r2SCAN run on Mg2CuAl3 (space group P6_3/mmc) finished: Cu quadrupolar coupling magnitude = 8.04 MHz, highest nuclear quadrupole resonance frequency of copper = 4.02 MHz, aluminum electric field gradient (V_zz) = 0.82 ×10²¹ V/m², EFG asymmetry (Al) = 0.09, Al quadrupolar coupling magnitude = 2.89 MHz, highest nuclear quadrupole resonance frequency of aluminum = 0.866 MHz
r2SCAN run on SrLa2Cu2O6 (space group I4/mmm) finished: in-plane (ab) electron effective mass = 0.86 m₀
r2SCAN run on ScPt2Si (space group Cmcm) finished: real permittivity ε′ at 633 nm = 17, absorptive part ε_2 of the complex permittivity for 633 nm light = 19
r2SCAN run on LaCo9Ge4 (space group I4/mcm) finished: net magnetization = 0.83 T, spin polarization at E_F = -23 %
r2SCAN run on Ti3PN (space group Cmcm) (remark: metallic, and in good metals electrons carry most of the heat) finished: B/G = 1.62, P-wave velocity V_P = 8.59 km/s, transverse sound velocity = 5.00 km/s, average sound velocity = 5.54 km/s, Debye temperature = 710 K, theoretical minimum κ_L = 1.9 W/mK
r2SCAN run on CaAg12 (space group I4/mmm) finished: Ca 3d projected DOS at the Fermi level (states/eV per Ca atom) = 0.39, Ag 4d projected DOS at the Fermi level (states/eV per Ag atom) = 0.040
r2SCAN+rVV10 run on C18H15FN2O2 (space group P-1) finished: m_e* = 8.60 m₀
r2SCAN run on NiIr (space group C2/m) finished: elastic tensor component C44 = 181 GPa, elastic tensor component C55 = 118 GPa, elastic tensor component C66 = 130 GPa, elastic tensor component C15 = 9.6 GPa, elastic tensor component C25 = 19.7 GPa, elastic tensor component C35 = -65.0 GPa
r2SCAN run on Sr2MgPt3Sb4 (space group P-4m2) finished: color coordinate L* = 67, colour parameter a* = 0.00, b* = -1, C*_ab = 1
r2SCAN run on Y2PdPt4Ga3 (space group P-4m2) finished: yttrium electric field gradient (V_zz) = 5.43 ×10²¹ V/m², EFG asymmetry (Y) = 0.21, palladium electric field gradient (V_zz) = -3.64 ×10²¹ V/m², EFG asymmetry (Pd) = 0.00, Pd quadrupolar coupling magnitude = 58.0 MHz, highest nuclear quadrupole resonance frequency of palladium = 17.4 MHz
HSE06 run on FrPuO4 (space group P4/mmm) finished: calculated E_g^dir = 2.29 eV
r2SCAN+rVV10 run on CH7N5O3 (space group P-1) finished: hole effective mass at 10° from [101] = 13 m₀, hole effective mass at 14° from [011] = 21 m₀, hole effective mass at 12° from [110] = 32 m₀